Calculated properties

| compound | space group | case | functional | remark | result |
|---|---|---|---|---|---|
| a-SiO2 (4.1 OH/nm²) | - | band of the rock of CH3 bonded to C (mixed with the Hf-N stretch of N bonded to two C and Hf; the 4th highest in wavenumber of 4 such; one mode per cell) at the reacting site after the step O-H* + Hf(NEtMe)4 → O-Hf(NEtMe)3* + HNEtMe, supercell cross-section 1.5 nm² | r2SCAN+rVV10 | not checked against measurements; one small patch, and a learned potential made the glass; the product may have lower forms | infrared intensity (per cell, field normal to the surface) 0.0 km/mol |
| antipolar orthorhombic Pbca ZrO2 with a silicon cation fraction of 6.25% | - | εxx = εyy = -1% referred to the polar phase's (001) plane, this phase's own lowest-energy orientation, one SQS realization, Zr30Si2O64 | r2SCAN+rVV10 | not checked against measurements | energy relative to the polar Pca21 film 16.8 meV per formula unit |
| Cl at the asymmetric 52.2° grain boundary (3 -4 0)/(2 -11 10) (Σ75) in fcc Ir | - | lowest-energy decoration found, 3.61 solute atoms per nm² | r2SCAN meta-GGA | not checked against measurements; the solute changed the boundary's structure; a lower structure may exist | segregation energy from its most stable site in bulk Ir (negative if bound) (mean per solute atom) -3.79 eV |
| MgO | Fm-3m | Sc on Mg's site, charge +1, no free-carrier scattering, 1e20 defects/cm³ | HSE06 (partly with r2SCAN force constants) + T-matrix and Boltzmann transport | the same calculation in r2SCAN missed its lab check on dopants that give free carriers; the defect's scattering is probably a little low | lattice thermal conductivity at 300 K (with only the defect's force-constant change) 51.0 W/(m K) |